Simulation summary

At the PBEsol on HSE06 geometries level, a substitutional Mn impurity at the Si site (MnSi) in β-Si₃N₄ (charge +1, spin 1, about Cs symmetry, nucleus: N with 1 Mn at 1.77 Å and 2 Si at 1.77 Å, 1.77 Å from the atom with the most spin) shows an isotropic ¹⁴N hfcc of -2.83 MHz, a ¹⁴N anisotropic hyperfine constant b (A∥ = a + 2b) of -1.32 MHz, a ¹⁴N quadrupole coupling constant e²qQ/h of -1.10 MHz and a N↑ − N↓ in the atom's Voronoi cell of 0.068 electrons.
At the r2SCAN on HSE06 geometries level, a B–H defect pair (B(Si)–Hᵢ) in sinoite (Si₂N₂O) (charge +1, spin 1/2, about C1 symmetry, nucleus: N with 1 B at 1.52 Å and 2 Si at 1.73 to 1.74 Å, 2.57 Å from the atom with the most spin) (remark: in a test radical the isotropic part was over 25% off the all-electron value) shows an isotropic ¹⁴N hfcc of 6.05 MHz and a ¹⁴N anisotropic hyperfine constant b (A∥ = a + 2b) of 5.86 MHz.
At the DD-PBE0 on HSE06 geometries level, a N–H defect pair (N(O)–Hᵢ) in tetragonal rutile SnO₂ (charge +1, spin 1/2, about Cs symmetry, nucleus: N with 3 Sn at 2.10 to 2.13 Å, part of the defect and with the most spin) (remark: a lower, rearranged state exists) shows an isotropic ¹⁴N hfcc of 31.6 MHz, a ¹⁴N anisotropic hyperfine constant b (A∥ = a + 2b) of 41.7 MHz, a ¹⁴N quadrupole coupling constant e²qQ/h of 4.13 MHz and a N↑ − N↓ in the atom's Voronoi cell of 0.936 electrons.
At the DD-PBE0 on HSE06 geometries level, a native B interstitial (Bᵢ) in BN in F4̄3m, no. 216 (charge 0, spin 1/2, about C2v symmetry, nucleus: N with 4 B at 1.52 to 1.58 Å, 2.23 Å from the atom with the most spin, mean of 4 alike) shows an isotropic ¹⁴N hfcc of 8.79 MHz, a ¹⁴N anisotropic hyperfine constant b (A∥ = a + 2b) of 1.18 MHz, a ¹⁴N quadrupole coupling constant e²qQ/h of -0.80 MHz and a N↑ − N↓ in the atom's Voronoi cell of 0.019 electrons.
According to HSE, N on O's site next to interstitial H in α-Al2O3 in R-3c (charge +1, spin 1/2, about C1 symmetry, nucleus: N with 1 H at 1.03 Å and 4 Al at 1.93 to 2.22 Å, part of the defect and with the most spin) has an isotropic ¹⁴N hfcc of 17.7 MHz, a ¹⁴N anisotropic hyperfine constant b (A∥ = a + 2b) of 35.4 MHz, a ¹⁴N quadrupole coupling constant e²qQ/h of 4.87 MHz, an electric field gradient asymmetry parameter of 0.72, a N↑ − N↓ in the atom's Voronoi cell of 0.659 electrons and a s-orbital spin population in the atom's PAW sphere of 0.016 electrons.
At the DD-PBE0 on HSE06 geometries level, Mn on Ga's site in wurtzite GaN in P63mc (charge -1, spin 5/2, about C3v symmetry, nucleus: N with 3 Ga at 1.90 to 1.91 Å and 1 Mn at 2.07 Å, 2.07 Å from the atom with the most spin, mean of 3 alike) shows an isotropic ¹⁴N hfcc of 1.14 MHz, a ¹⁴N anisotropic hyperfine constant b (A∥ = a + 2b) of 0.34 MHz, a ¹⁴N quadrupole coupling constant e²qQ/h of -1.52 MHz and a N↑ − N↓ in the atom's Voronoi cell of 0.069 electrons.
At the r2SCAN on HSE06 geometries level, O on N's site next to a vacancy of N in wurtzite AlN in P63mc (charge +1, spin 1/2, about Cs symmetry, nucleus: N with 4 Al at 1.88 to 1.89 Å, 4.75 Å from the atom with the most spin, mean of 2 alike) (remark: in a test radical the isotropic part was over 25% off the all-electron value) shows an isotropic ¹⁴N hfcc of 13.7 MHz and a ¹⁴N anisotropic hyperfine constant b (A∥ = a + 2b) of 1.59 MHz.